DFT results

r2SCAN predicts that O vacancy with added N near the amorphous SiO2/amorphous InGaZnO4 interface (distance from interface 1 into the amorphous InGaZnO4: 1.3 Å) (remark: one site in one model; the glass itself may hold the carrier; the passivant doesn't stay bonded at the defect; includes a wider rearrangement of the stack; the same calculation in HSE06 missed its lab check) has an ε(+3/0) − E_VBM, a-InGaZnO4 of 0.74 eV.

r2SCAN ΔSCF on r2SCAN+rVV10 geometries gives an F atom (bonded to Ir of the surface; one of 3 alike) of reacted ClF3 (split into Cl (on Ir) and 3 × F (on Ir)) on bare Ir(111) (coverage 0.98 per nm²) (remark: its lab check passed, but had no case like this; other products may be lower) a binding energy of the F 1s photoemission line (zero at the Fermi level, calibrated using one measured line) of 681.78 eV.

transition-state theory on PBEsol gives a single Cu adatom on Ga-substituted Ru(0001) (Ga in 1/4 of the top layer) (remark: not checked against measurements; the added element's arrangement is assumed) a Γ_hop per path in the easiest direction at 25 °C of 3.9e+06 s⁻¹, a Γ_hop per path in the easiest direction at 100 °C of 5.3e+07 s⁻¹, a Γ_hop per path in the easiest direction at 250 °C of 1e+09 s⁻¹ and a Γ_hop per path in the easiest direction at 400 °C of 5.4e+09 s⁻¹.

r2SCAN+rVV10 predicts that 4-atom Au cluster on the Al(111) surface (lowest-energy 2D structure, lying flat) has a shortest Au-Au distance in the cluster of 2.87 Å, a closest contact with a surface Al atom of 2.49 Å, a Σm_Hirshfeld over the cluster atoms (spin only) of 0.0 μ_B and a binding energy of the cluster to the surface, relative to the free cluster in the same frozen geometry (positive if bound) of 9.41 eV.

B2GP-PLYP-D3(BJ)//ωB97X-D3(BJ) predicts that the gas-phase dissociative ionization e⁻ + CrO2HEt → Cr(O)HEt⁺ (rearranged) + O + 2 e⁻ (remark: not checked against measurements; the double hybrid and the other functionals disagree; spin-contaminated) has a thermochemical threshold at 0 K of 13.61 eV.

ωB97M-V/C-PCM//B3LYP-D4 gives the aqueous cleavage of the P-O bond of PO(OH)2-OSi(OH)3 (a cluster model of phosphosilicate glass) by F⁻ (3 further explicit waters, etchant at 1 mol/L, an alternative to the lowest path found, dissociative path) (remark: this method missed its lab check; rough, as a constrained structure stands in for a saddle) an activation free energy at 25 °C (largest rise from the reactants or any earlier minimum) of 152.5 kJ mol⁻¹.

ωB97M-V/SMD//B3LYP-D4 predicts that B–O bond cleavage in the borosilicate glass cluster model [B(OH)2F-OSiH3]⁻ by OH⁻ in aqueous solution (extra explicit H2O: 3, etchant: 1 mol/L, mechanism: dissociative) (remark: this method missed its lab check; continuum solvation is poor at so high a charge) has a reactant complex (RC) electronic energy relative to infinitely separated reactants of -37.5 kJ mol⁻¹, an electronic energy of the first transition state relative to the separated reactants (B-O breaks) of 10.3 kJ/mol, an electronic energy of the intermediate relative to the separated reactants (with the bond broken and nothing in its place) of -29.3 kJ/mol, an electronic energy of the second transition state relative to the separated reactants (B-O forms and 2 H transfers) of 11.8 kJ/mol and a product complex (PC) electronic energy relative to infinitely separated reactants of -62.3 kJ mol⁻¹.

PBE0-D3(BJ) predicts that the gas-phase reaction Y(EtCp)3 + NH3 → Y(EtCp)2(NH2) + EtCpH (remark: not checked against measurements) has an enthalpy of reaction at 298 K of 85.3 kJ mol⁻¹ and an entropy of reaction at 298 K and 1 bar of 57 J/(mol K).

PBEsol on HSE06 geometries gives Co on Hf's site in monoclinic HfO2 [P21/c] (charge -2, spin 3/2, about C1 symmetry, nucleus: O with 3 Hf at 2.09 to 2.17 Å and 1 Co at 2.29 Å, 2.29 Å from the atom with the most spin) a ¹⁷O isotropic hyperfine coupling constant of -10.3 MHz, an electron–nuclear dipolar coupling constant T for ¹⁷O (A∥ = A_iso + 2T) of -2.21 MHz, a ¹⁷O NQCC of -1.10 MHz and an atomic spin population (Voronoi partitioning) of 0.033 electrons.

scalar-relativistic r2SCAN gives an isolated Mn⁰–Se⁰ atom pair (lowest unrestricted SCF solution located) a net number of unpaired electrons at 0.6 Å of 1, a net number of unpaired electrons at 0.7 Å of 3, a net number of unpaired electrons at 0.8 Å of 3, a net number of unpaired electrons at 0.9 Å of 3, a net number of unpaired electrons at 1 Å of 3 and a net number of unpaired electrons at 1.1 Å of 5.

ωB97M-V//ωB97X-D3(BJ) gives the gas-phase dissociation Fe(C2Me2)(CO)3⁺ → Fe(C2Me2)(CO)2⁺ + CO (C2Me2: 2-butyne) (remark: not checked against measurements; far from the other functionals; a ground state's spin is unsure) a dissociation energy at 0 K of 0.85 eV.

r2SCAN ΔSCF on r2SCAN+rVV10 geometries predicts that a C atom (in C5HF6O2; bonded to H and 2 C) of reacted hexafluoroacetylacetone (enol) (split into C5HF6O2 (on Zr) and H (on O)) on hydroxylated monoclinic ZrO2(-111), with 4.5 bridging OH per nm² (coverage 0.75 per nm²) (remark: its lab check passed, but had no case like this; other products may be lower) has a BE(C 1s) relative to E_vac of the surface prior to adsorption (single-line experimental calibration) of 290.10 eV.

r2SCAN predicts that a carbon vacancy (VC) in 4H-silicon carbide (at a cubic (k) C lattice site, total spin moment 0 μB in the 0 charge state and 1 μB in the -1 charge state) (remark: a lower electronic state was found; one charge is never the lowest (negative U); the carrier changes its orbital on the way; such barriers missed their lab check, and real ones can be far lower) has a Marcus electron-capture barrier, q = 0 of 0.03 eV and a Marcus activation energy for hole capture by the defect in charge state -1 of 1.11 eV.

HSE06 gives a substitutional silver impurity at the yttrium site (AgY) in cubic yttrium oxide (Wyckoff 8a site with 6 O neighbours, mean distance 2.28 Å, chemical potentials set to the elemental phases) (remark: a hybrid suits this metal reservoir poorly; not checked against measurements) a defect formation energy at the valence band maximum (q = -2) of 15.10 eV.

r2SCAN-D4/SMD//B3LYP-D4 with no outer waters predicts that the aqueous conversion of [In(C2H3N3)2(H2O)4]³⁺ (octahedral, singlet, ligand bound by 2 ring N, protonated at ring N ×2) to [In(C2H3N3)2(H2O)5]³⁺ (pentagonal bipyramidal, singlet, ligand bound by 2 ring N, protonated at ring N ×2) (balanced by liquid water; ligand, in any protonation state: 1,2,4-triazole) (remark: not checked against measurements) has a standard-state Gibbs free energy change (25 °C) of 0.5 kJ mol⁻¹.

HSE06 on r2SCAN+rVV10 geometries predicts that non-polar orthorhombic (Pbcn) Hf0.5Zr0.5O2 with Ti on 6.25% of the cation sites (clamped to the polar phase's (001) plane at -2% biaxial strain, in its own lowest orientation, one quasi-random Hf15Zr15Ti2O64 cell) (remark: not checked against measurements) has a calculated E_gap (counting any defect levels) of 5.29 eV.

DD-r2SCAN gives a substitutional selenium impurity (SeSi) in diamond cubic silicon (total spin moment of 1 μB in the +1 charge state and 0 μB in the 0 charge state) (remark: such barriers missed their lab check, and real ones can be far lower) a Marcus electron-capture barrier, q = +1 of 0.95 eV.

rev-vdW-DF2//r2SCAN+rVV10 predicts that the etch step (*O)2SiF(OH) + HF(g) + NH3(g) → (*O)SiF2(OH) + *OH + NH3(g) (HF breaking the Si-O back bond, with NH3 as the proton's relay) on amorphous SiO2 with an OH coverage of 4.1 nm⁻² (reactant-state bonds at one Si centre: r(Si–F) = 1.59 Å, r(Si–O) = 1.59/1.61/1.63 Å, cell area = 1.45 nm²) (remark: r2SCAN+rVV10 missed its lab check on barriers; one patch of a glass that a learned potential made; one site of one small amorphous model; the reference surface relaxed to a lower form; the surface is metastable, as it has a lower form) has a forward activation barrier starting from the adsorbed reactant of 0.58 eV, a TS energy relative to separated reactants of -0.94 eV and an Ea,reverse relative to an intermediate of 0.28 eV.

PBE0-D3(BJ)//ωB97X-D3(BJ) predicts that the gas-phase ligand exchange BCl3 + Al(N(CH3)2)3 → BCl2N(CH3)2 + Al(N(CH3)2)2Cl (remark: not checked against measurements) has a ΔH_rxn at 298 K of -149.3 kJ mol⁻¹.

r2SCAN+rVV10 gives the perovskite modification of SrTiO3 (fully strained epitaxial (111) film on SrMoO3, monoclinic Cc phase) (remark: not checked against measurements; functionals give different space groups) a strain energy referenced to the fully relaxed, stress-free cell of 32.5 meV per formula unit, an in-plane stress (σxx + σyy)/2 (tensile positive) of 5.2 GPa and a biaxial strain ε (ε > 0 for tension) of 1.63 %.

r2SCAN+rVV10//rev-vdW-DF2 gives the reaction MoCp(CO)2(NO)(g) + 2 O2(g) → Mo(s) + 7 CO(g) + 5/2 H2(g) + 1/2 N2(g) (remark: this method missed its lab check, putting depositions too far uphill) a reaction energy without zero-point or thermal corrections of -0.89 eV, a free energy of reaction, ΔGr, at 200 °C and a partial pressure of 1 bar for each gas of -6.57 eV, a free energy of reaction, ΔGr, at 300 °C and a partial pressure of 1 bar for each gas of -7.58 eV and a free energy of reaction, ΔGr, at 400 °C and a partial pressure of 1 bar for each gas of -8.60 eV.

r2SCAN+rVV10 gives NH2 on wurtzite ZnO(0001) hydroxylated with 5.6 bridging OH per square nanometre (non-dissociative adsorption, θ = 0.92 nm⁻²) (remark: the gap nearly closes, so it's sensitive to the cell and method; the slab has an unscreened polarization field) an adsorbate charge state from Bader charge analysis (net charge, electron gain negative) of -0.49 e, a vacuum-level change caused by the adsorbate of 0.03 eV and an adsorbate magnetic moment, Hirshfeld spin analysis, magnitude of 0.15 μ_B.

scalar-relativistic PBE0 predicts that an isolated Fe⁰–Ge⁰ atom pair (lowest unrestricted SCF solution located) (remark: unlike r2SCAN's) has a net number of unpaired electrons at 1.2 Å of 0.00.

RPBE//rev-vdW-DF2 gives the dissociation of adsorbed Nb(N(CH3)2)5 into adsorbed Nb(N(CH3)2)4 and N(CH3)2 on Si-terminated NbSi2(10-12) (remark: an earlier saddle may be higher; the reactant is unbound in this method, so this means little) a barrier height from the adsorbed reactant to the transition state of 0.85 eV.

HSE06 on r2SCAN geometries predicts that a Ga atom (bonded to 4 O at 1.82 to 1.90 Å) in amorphous InGaZnO4 cooled from the melt at 3 K/ps (undefected host, quenched structure no. 5) (remark: such values missed their lab check; a learned potential made the glass) has a ⁷¹Ga quadrupole coupling constant (C_Q) of 19.4 MHz.

TASK on r2SCAN+rVV10 geometries predicts that a shorted capacitor of tetragonal (P4mm) PbTiO3 (001) between SrO-ended SrIrO3(001) electrodes (17 cation planes thick, ending in TiO2, cubic perovskite SrIrO3 strained to fit the film, abrupt single-domain model) (remark: the same calculation in HSE06 missed its lab check; carriers spilled into the film in r2SCAN+rVV10, so barriers and fields reflect a pinned band edge, not the interface) has an electron barrier height for polarization directed away from the interface of 1.71 eV, an electron injection barrier at the electrode to which the polarization points of 0.05 eV, a hole barrier Φh at the interface with negative bound polarization charge of 0.74 eV and a hole injection barrier at the electrode to which the polarization points of 2.41 eV.

PW6B95-D3(BJ)//ωB97X-D3(BJ) gives the reactant complex of the gas-phase ligand exchange Mo(CH2CHCH2)Cp(CO)2 + AlH3 → MoHCp(CO)2 + AlH2(CH2CHCH2) (singlet state) (remark: not checked against measurements) a H(298 K) − ΣH(free reactants, 298 K) of -57.8 kJ mol⁻¹.

r2SCAN+rVV10 predicts that wurtzite GaN with 12.5% Li and 12.5% Ta on the cation sublattice (cell and ions relaxed to zero stress, single Ga36Li6Ta6N48 SQS cell) (remark: not checked against measurements; functionals disagree widely) has an electromechanical coupling factor kt² of 0.1 %.

ωB97M-V//ωB97X-D3(BJ) predicts that the gas-phase dissociation RhCp(CO)(N2)⁺ → Rh(CO)(N2)⁺ + Cp (remark: not checked against measurements) has a dissociation energy at 0 K of 3.71 eV.

detailed balance with unit sticking on r2SCAN+rVV10//rev-vdW-DF2 predicts that SiH2Br2 adsorbed on Si-terminated hexagonal MoSi2(10-11) (remark: the same calculation in rev-vdW-DF2 missed its lab check on binding energies) has a log₁₀ of the desorption rate coefficient in s⁻¹ at 200 °C of 11.7, a log₁₀ of the desorption rate coefficient in s⁻¹ at 300 °C of 12.4 and a log₁₀ of the desorption rate coefficient in s⁻¹ at 400 °C of 12.9.

HSE06-D3(BJ)//r2SCAN+rVV10 predicts that the reaction InCl(g) → InCl* (adsorption of a growth species) on clean GaP(001)-2×4 with mixed dimers (2.36 nm² supercell) (remark: not checked against measurements) has an adsorption energy (negative if bound) of -1.52 eV.

B3LYP-D4/C-PCM gives TS2 for cleavage of the Ti–O bond of the TiO2 model cluster TiF3-OTi(OH)3 by HCl in water (3 further explicit waters, etchant at 1 mol/L, its parts already together, a path on which the metal first binds the new group; at this point: H transfer) a d(Ti–O) for the bond to the leaving group of 1.980 Å and an imaginary-mode frequency νi (magnitude) of 727 cm-1.